DFT results

hybrid DFT (HSE06) predicts that cubic WFe2Al (Fm-3m) (remark: not the ground state) has a largest single-site spin moment (m_max) of 0.962 Bohr magnetons.